Q: What does HSE06 give for Ni on C's site in C (Fd-3m)?
A: The Ni–C nearest-neighbour bond length for charge +1 is 1.75 angstrom, the off-center distance of the Ni dopant, charge state +1 is 0.09 angstrom, the Ni–C nearest-neighbour bond length for charge 0 is 1.70 angstrom, the off-center distance of the Ni dopant, charge state 0 is 0.23 angstrom, the Ni–C nearest-neighbour bond length for charge -1 is 1.76 angstrom and the off-center distance of the Ni dopant, charge state -1 is 0.01 angstrom.